Relaxed structures from a DFT study of the ligand transfer F* + BF2Cl → Cl* + BF3, which hands Cl to a top Zn atom (originally bonded to 4 F and 1 O) on fluorinated wurtzite ZnO(10-10), with 11.9 F per nm²

They can include metastable forms and reference structures, such as a clean host or a free molecule. Learned potentials proposed many of the starting structures, and made any amorphous part.

A slab (BClF34O48Zn64), relaxed in r2SCAN+rVV10 with the first 72 atoms held:
148
Lattice="12.232 0 0 -5.4269 10.9622 0 0 0 30" pbc="T T F"
F 7.604 2.604 6
F 3.189 5.344 6
F -1.225 8.085 6
F 6.592 10.825 6
F 5.708 0.108 6.566
F 1.293 2.848 6.566
F 9.11 5.589 6.566
F 4.696 8.329 6.566
Zn 0.763 1.065 7.164
Zn 8.58 3.806 7.164
Zn 4.166 6.546 7.164
Zn -0.249 9.287 7.164
Zn 6.806 1.475 7.353
Zn 2.391 4.216 7.353
Zn -2.023 6.957 7.353
Zn 5.794 9.697 7.353
O 2.419 0.333 7.753
O 10.237 3.073 7.753
O 5.822 5.814 7.753
O 1.407 8.554 7.753
F 8.484 0.379 7.923
F 4.069 3.119 7.923
F -0.345 5.86 7.923
F 7.472 8.6 7.923
O 11.643 0.29 8.563
Zn 10.093 1.431 8.645
O 7.228 3.031 8.563
Zn 5.678 4.171 8.645
O 2.813 5.771 8.563
Zn 1.264 6.912 8.645
O -1.601 8.512 8.563
Zn -3.151 9.652 8.645
Zn 3.641 1.34 8.679
Zn -0.774 4.081 8.679
Zn 7.043 6.822 8.679
Zn 2.629 9.562 8.679
F 5.519 0.695 8.988
F 1.105 3.436 8.988
F 8.922 6.176 8.988
F 4.507 8.917 8.988
Zn 12.2 0.006 10.413
Zn 7.785 2.747 10.413
Zn 3.371 5.487 10.413
Zn -1.044 8.228 10.413
O 9.46 1.704 10.505
O 5.045 4.444 10.505
O 0.63 7.185 10.505
O -3.784 9.925 10.505
O 3.331 1.725 10.573
O -1.083 4.466 10.573
O 6.734 7.206 10.573
O 2.319 9.947 10.573
Zn 6.114 0.017 10.766
Zn 1.699 2.757 10.766
Zn -2.716 5.498 10.766
Zn 5.102 8.238 10.766
Zn 9.171 0.023 11.44
Zn 10.832 2.724 11.447
Zn 4.756 2.763 11.44
Zn 0.342 5.504 11.44
Zn 6.417 5.465 11.447
Zn -4.073 8.244 11.44
Zn 2.002 8.205 11.447
Zn -2.412 10.946 11.447
O 0.27 1.677 11.48
O 6.446 1.766 11.519
O 8.087 4.417 11.48
O 2.031 4.507 11.519
O -2.384 7.247 11.519
O 3.673 7.158 11.48
O -0.742 9.898 11.48
O 5.433 9.988 11.519
O 2.487 0.283 13.346
O 8.658 0.391 13.307
Zn 0.804 1.318 13.342
O 10.299 3.042 13.346
O 4.244 3.138 13.306
Zn 8.605 4.06 13.344
O 5.879 5.772 13.34
O -0.148 5.882 13.319
Zn 4.193 6.799 13.345
O 1.466 8.504 13.342
O 7.67 8.612 13.31
Zn 6.982 1.416 13.376
Zn 2.565 4.161 13.382
Zn -1.837 6.891 13.379
Zn -0.212 9.546 13.351
Zn 5.99 9.624 13.367
Zn 3.912 1.384 14.044
Zn -0.498 4.127 14.049
Zn 7.316 6.857 14.035
Zn 2.912 9.589 14.018
O 5.548 0.345 14.202
O 1.128 3.075 14.195
O 8.948 5.816 14.185
O 4.549 8.557 14.19
O 11.671 0.332 14.319
O 7.249 3.08 14.339
O 2.836 5.829 14.341
Zn 10.001 1.367 14.407
Zn 5.568 4.116 14.437
O -1.531 8.537 14.367
Zn -3.213 9.57 14.431
Zn 1.162 6.863 14.464
F 3.326 2.062 15.823
F -1.099 4.902 15.803
F 6.72 7.517 15.817
F 2.259 10.147 15.804
Zn 1.436 2.693 16.092
Zn 9.213 5.443 16.086
Zn 4.856 8.174 16.081
Zn 0.414 10.938 16.097
Zn 0.087 0.027 16.157
Zn 7.89 2.808 16.195
Zn 3.437 5.56 16.215
O 9.429 1.65 16.253
O 4.989 4.418 16.278
Zn -0.95 8.269 16.261
O -3.795 9.863 16.265
O 0.664 7.169 16.374
F 1.771 4.515 16.761
F -2.637 7.251 16.774
F 6.27 1.749 16.868
F 5.256 9.957 16.856
O 0.262 1.661 17.049
O 8.005 4.465 17.054
O 3.607 7.236 17.05
O -0.795 9.955 17.061
Zn 9.037 0.129 17.448
Zn 4.597 2.843 17.475
Zn 0.079 5.568 17.469
Zn 2 8.131 17.517
Zn 7.985 8.327 17.481
Zn 10.833 2.344 17.66
Zn 6.355 5.187 17.667
Zn -2.455 10.66 17.672
F -0.966 4.111 18.198
F 2.41 9.88 18.242
F 3.493 1.485 18.256
F 6.865 6.975 18.256
F 9.89 1.159 18.837
F 5.402 3.968 18.827
F -3.428 9.447 18.825
F 1.396 5.507 19.199
Cl -0.807 7.03 19.194
F 1.777 7.714 19.55
B 0.989 6.625 19.949
F 0.919 6.439 21.255

A slab (BClF34O48Zn64), relaxed in r2SCAN+rVV10 with the first 72 atoms held:
148
Lattice="12.232 0 0 -5.4269 10.9622 0 0 0 30" pbc="T T F"
F 7.604 2.604 6
F 3.189 5.344 6
F -1.225 8.085 6
F 6.592 10.825 6
F 5.708 0.108 6.566
F 1.293 2.848 6.566
F 9.11 5.589 6.566
F 4.696 8.329 6.566
Zn 0.763 1.065 7.164
Zn 8.58 3.806 7.164
Zn 4.166 6.546 7.164
Zn -0.249 9.287 7.164
Zn 6.806 1.475 7.353
Zn 2.391 4.216 7.353
Zn -2.023 6.957 7.353
Zn 5.794 9.697 7.353
O 2.419 0.333 7.753
O 10.237 3.073 7.753
O 5.822 5.814 7.753
O 1.407 8.554 7.753
F 8.484 0.379 7.923
F 4.069 3.119 7.923
F -0.345 5.86 7.923
F 7.472 8.6 7.923
O 11.643 0.29 8.563
Zn 10.093 1.431 8.645
O 7.228 3.031 8.563
Zn 5.678 4.171 8.645
O 2.813 5.771 8.563
Zn 1.264 6.912 8.645
O -1.601 8.512 8.563
Zn -3.151 9.652 8.645
Zn 3.641 1.34 8.679
Zn -0.774 4.081 8.679
Zn 7.043 6.822 8.679
Zn 2.629 9.562 8.679
F 5.519 0.695 8.988
F 1.105 3.436 8.988
F 8.922 6.176 8.988
F 4.507 8.917 8.988
Zn 12.2 0.006 10.413
Zn 7.785 2.747 10.413
Zn 3.371 5.487 10.413
Zn -1.044 8.228 10.413
O 9.46 1.704 10.505
O 5.045 4.444 10.505
O 0.63 7.185 10.505
O -3.784 9.925 10.505
O 3.331 1.725 10.573
O -1.083 4.466 10.573
O 6.734 7.206 10.573
O 2.319 9.947 10.573
Zn 6.114 0.017 10.766
Zn 1.699 2.757 10.766
Zn -2.716 5.498 10.766
Zn 5.102 8.238 10.766
Zn 9.171 0.023 11.44
Zn 10.832 2.724 11.447
Zn 4.756 2.763 11.44
Zn 0.342 5.504 11.44
Zn 6.417 5.465 11.447
Zn -4.073 8.244 11.44
Zn 2.002 8.205 11.447
Zn -2.412 10.946 11.447
O 0.27 1.677 11.48
O 6.446 1.766 11.519
O 8.087 4.417 11.48
O 2.031 4.507 11.519
O -2.384 7.247 11.519
O 3.673 7.158 11.48
O -0.742 9.898 11.48
O 5.433 9.988 11.519
O 2.483 0.294 13.345
O 8.657 0.387 13.312
O 4.247 3.135 13.307
Zn 8.607 4.046 13.338
O 5.877 5.768 13.34
O -0.157 5.874 13.317
Zn 4.19 6.796 13.346
O 1.471 8.51 13.341
O 7.673 8.616 13.307
Zn -0.209 9.549 13.349
Zn 0.805 1.34 13.353
Zn 6.983 1.414 13.376
O 10.302 3.032 13.351
Zn 2.563 4.149 13.38
Zn -1.838 6.899 13.379
Zn 5.996 9.63 13.361
Zn 7.321 6.856 14.014
Zn 2.914 9.59 14.035
Zn 3.905 1.388 14.058
Zn -0.51 4.129 14.067
O 5.546 0.349 14.203
O 1.125 3.092 14.23
O 8.948 5.807 14.162
O 4.554 8.56 14.177
O 11.673 0.337 14.313
O 2.833 5.816 14.34
Zn 9.998 1.36 14.421
O 7.261 3.071 14.35
Zn 5.579 4.107 14.434
Zn 1.162 6.859 14.438
O -1.527 8.544 14.361
Zn -3.21 9.575 14.428
F 3.317 2.091 15.829
F -1.123 4.883 15.833
F 6.751 7.506 15.804
F 2.256 10.138 15.838
Zn 0.1 0.035 16.144
Zn 1.434 2.746 16.141
Zn 9.177 5.441 16.06
Zn 4.901 8.173 16.059
Zn 0.402 10.935 16.092
Zn 7.902 2.786 16.209
Zn 3.46 5.53 16.199
O 9.43 1.614 16.274
O 5.012 4.396 16.279
O 0.654 7.171 16.328
Zn -0.964 8.273 16.268
O -3.79 9.87 16.259
F -2.688 7.269 16.681
F 6.281 1.731 16.882
F 1.785 4.554 16.892
F 5.281 9.948 16.855
O 0.271 1.656 17.046
O 3.662 7.211 17.004
O 8.025 4.444 17.071
O -0.806 9.962 17.062
Zn 2.033 8.068 17.442
Zn 9.043 0.075 17.472
Zn 4.612 2.832 17.483
Zn 0.046 5.611 17.468
Zn 7.983 8.335 17.479
Zn 10.841 2.319 17.678
Zn 6.37 5.176 17.671
Zn -2.466 10.667 17.676
F -0.783 4.042 18.231
F 6.873 6.969 18.246
F 3.49 1.491 18.259
F 2.508 9.726 18.283
F 9.874 1.144 18.846
F 5.422 3.954 18.833
F -3.462 9.473 18.825
F 1.713 6.743 19.074
Cl -0.98 6.991 19.053
B 0.811 7.128 20.125
F 0.936 8.416 20.432
F 0.741 6.216 21.081

A slab (BClF34O48Zn64), relaxed in r2SCAN+rVV10 with the first 72 atoms held:
148
Lattice="12.232 0 0 -5.4269 10.9622 0 0 0 30" pbc="T T F"
F 7.604 2.604 6
F 3.189 5.344 6
F -1.225 8.085 6
F 6.592 10.825 6
F 5.708 0.108 6.566
F 1.293 2.848 6.566
F 9.11 5.589 6.566
F 4.696 8.329 6.566
Zn 0.763 1.065 7.164
Zn 8.58 3.806 7.164
Zn 4.166 6.546 7.164
Zn -0.249 9.287 7.164
Zn 6.806 1.475 7.353
Zn 2.391 4.216 7.353
Zn -2.023 6.957 7.353
Zn 5.794 9.697 7.353
O 2.419 0.333 7.753
O 10.237 3.073 7.753
O 5.822 5.814 7.753
O 1.407 8.554 7.753
F 8.484 0.379 7.923
F 4.069 3.119 7.923
F -0.345 5.86 7.923
F 7.472 8.6 7.923
O 11.643 0.29 8.563
Zn 10.093 1.431 8.645
O 7.228 3.031 8.563
Zn 5.678 4.171 8.645
O 2.813 5.771 8.563
Zn 1.264 6.912 8.645
O -1.601 8.512 8.563
Zn -3.151 9.652 8.645
Zn 3.641 1.34 8.679
Zn -0.774 4.081 8.679
Zn 7.043 6.822 8.679
Zn 2.629 9.562 8.679
F 5.519 0.695 8.988
F 1.105 3.436 8.988
F 8.922 6.176 8.988
F 4.507 8.917 8.988
Zn 12.2 0.006 10.413
Zn 7.785 2.747 10.413
Zn 3.371 5.487 10.413
Zn -1.044 8.228 10.413
O 9.46 1.704 10.505
O 5.045 4.444 10.505
O 0.63 7.185 10.505
O -3.784 9.925 10.505
O 3.331 1.725 10.573
O -1.083 4.466 10.573
O 6.734 7.206 10.573
O 2.319 9.947 10.573
Zn 6.114 0.017 10.766
Zn 1.699 2.757 10.766
Zn -2.716 5.498 10.766
Zn 5.102 8.238 10.766
Zn 9.171 0.023 11.44
Zn 10.832 2.724 11.447
Zn 4.756 2.763 11.44
Zn 0.342 5.504 11.44
Zn 6.417 5.465 11.447
Zn -4.073 8.244 11.44
Zn 2.002 8.205 11.447
Zn -2.412 10.946 11.447
O 0.27 1.677 11.48
O 6.446 1.766 11.519
O 8.087 4.417 11.48
O 2.031 4.507 11.519
O -2.384 7.247 11.519
O 3.673 7.158 11.48
O -0.742 9.898 11.48
O 5.433 9.988 11.519
O 2.471 0.307 13.336
O 8.648 0.382 13.305
Zn 0.792 1.349 13.349
O 4.241 3.135 13.308
Zn 8.616 4.057 13.349
O -0.166 5.848 13.34
Zn 4.222 6.781 13.331
O 1.467 8.514 13.328
O 7.673 8.591 13.313
Zn -0.195 9.572 13.337
Zn 6.976 1.409 13.374
O 10.308 3.029 13.367
Zn 2.552 4.145 13.383
O 5.917 5.77 13.351
Zn -1.832 6.899 13.374
Zn 6.005 9.622 13.36
Zn 2.919 9.578 14.014
Zn 3.898 1.388 14.062
Zn -0.536 4.133 14.144
Zn 7.388 6.82 14.055
O 5.542 0.355 14.22
O 1.112 3.092 14.232
O 9.021 5.776 14.233
O 4.554 8.552 14.151
O 11.658 0.343 14.307
O 7.261 3.066 14.332
O 2.851 5.819 14.323
O -1.551 8.582 14.294
Zn 9.974 1.357 14.419
Zn 5.585 4.102 14.425
Zn 1.18 6.857 14.415
Zn -3.232 9.595 14.418
F 3.279 2.047 15.838
F 6.755 7.53 15.8
F 2.266 10.157 15.811
Zn 4.883 8.15 16.024
Zn 0.071 0.059 16.139
Zn 1.408 2.735 16.133
F -1.035 4.66 16.08
Zn 0.408 10.935 16.111
Zn 7.88 2.804 16.198
Zn 3.477 5.54 16.182
Zn 9.31 5.462 16.175
Zn -0.934 8.326 16.155
O 9.35 1.559 16.276
O 5.004 4.379 16.266
O 0.627 7.206 16.256
O -3.806 9.926 16.253
F -2.692 7.377 16.558
F 1.834 4.521 16.84
F 5.258 9.936 16.778
F 6.269 1.735 16.889
O 7.987 4.486 16.989
O 3.679 7.204 17.018
O 0.199 1.7 17.058
O -0.814 9.956 17.063
Zn 7.969 8.354 17.442
Zn 3.5 10.897 17.395
Zn 4.599 2.839 17.484
Zn 0.265 5.721 17.528
Zn 6.356 5.198 17.65
Zn 2.034 7.943 17.611
Zn 10.722 2.068 17.679
Zn -2.467 10.678 17.657
F 6.888 6.979 18.239
F 3.481 1.495 18.27
F 2.302 9.714 18.282
F 9.922 0.737 18.819
F 5.432 3.964 18.819
F 1.363 6.628 18.831
F -3.412 9.428 18.801
F -0.013 4.042 18.883
Cl -1.713 6.09 18.877
F 10.035 3.451 18.973
B -1.236 4.325 19.539
F -1.19 4.294 20.857
